First-principles data

amorphous In-Ga-Zn oxide (In:Ga:Zn = 3:1:1), O atom (neighbours Zn at 1.89 Å (which has 4 O), In at 2.09 Å (5 O), In at 2.12 Å (5 O); 2.6 Å from the defect) at interstitial H (charge -1; as H on metal; nearest metals In at 1.9 Å, In at 2.0 Å, Zn at 2.7 Å, Ga at 2.9 Å and In at 3.4 Å) / r2SCAN meta-GGA (remark: such values missed their lab check; a learned potential made the glass; usually not the lowest form at this charge) / ¹⁷O quadrupole coupling constant (C_Q) 3.66 MHz / asymmetry parameter of the nuclear quadrupole interaction 0.85
bilayer of WSiGeN4 (N-Si-N-W-N-Ge-N from the bottom) on WSi2N4 in AbBcBbA AbBcBbA stacking, sites lettered from the bottom, anions in capitals, strained to a common lattice / DFT-LDA (remark: not checked against measurements) / energy vs. the AbBcBbA BcCaCcB stacking 44.67 meV per unit cell / perpendicular distance between facing atomic planes of neighbouring layers 3.645 Å / ΔV (top vacuum − bottom vacuum) -537.6 mV
subsurface F_i in W(110), the most weakly bound atom of an adsorbed layer of 10.5 F atoms/nm² (6 per cell), with the others left on the surface, most stable site up to 2.15 Å deep / rev-vdW-DF2 (remark: this method missed its lab check on pure metals) / ΔE vs. F(ads) 5.08 eV
amorphous Si$_3$N$_4$ with NH$_2$ and NH surface densities of 4.3 and 4.3 nm⁻², etch step (*N)2SiF2 + HF(g) + H2O(g) → (*N)SiF3 + *NH + H2O(g) (HF breaking the Si-N back bond, with H2O as the proton's relay; once the site has reacted with 1 HF), at the Si that starts bonded to F at 1.59, F at 1.60, N at 1.71 and N at 1.73 Å, whose 1.71 Å bond breaks, 1.16 nm² cell / RPBE//r2SCAN+rVV10 (remark: not checked against measurements; one patch of a glass that a learned potential made; one site of one small amorphous model; the surface is metastable, as it has a lower form) / energy of the separated products relative to the separated reactants for the best site found -1.25 eV
amorphous W60Si15C25, melt-quenched / DFT (PBEsol) (remark: a learned potential made the glass) / density 15.0 g/cm³
wurtzite aluminum nitride (P6$_3$mc, hexagonal), Pt-on-Al substitution, charge -2, spin 1/2, about C1 symmetry, nucleus: Al with 4 N at 1.82 to 1.90 Å, 3.02 Å from the atom with the most spin / DD-PBE0 on HSE06 geometries (remark: the isotropic part lacks core polarization) / a$_{iso}$(²⁷Al) 12.8 MHz / b(²⁷Al) = (A$_∥$ − A$_{iso}$)/2 1.49 MHz
bare cubic TaN(100), distorted, surface Ta atom (bonded to 5 N, and to Si of the adsorbate; 0.5 Å below the adsorbate-free surface's top heavy atom) beside intact adsorbed SiHCl3, coverage 0.65 per nm² / r2SCAN+rVV10 (remark: the thin slab distorts; the surface is metastable, as it has a lower form; partly dissociated, with a bond stretched by over 18%; at best metastable, as a reacted form is lower) / minimum bond distance r$_{min}$(Ta–N) 2.14 Å / Ta-N bond length (max) 2.44 Å / substrate–adsorbate bond distance d(Ta–Si) 2.72 Å
bare InAs(110), band of the antisymmetric deformation of CH3 bonded to Si (mixed with the antisymmetric deformation of CH3 bonded to N; 7 modes per cell) at the reacting site after the step SiMe3(NMe2) → SiMe3* + NMe2*, 1.6 nm² cell / r2SCAN+rVV10 (remark: not checked against measurements; the product may have lower forms) / per-cell infrared absorption intensity for light polarized normal to the surface 5.4 km/mol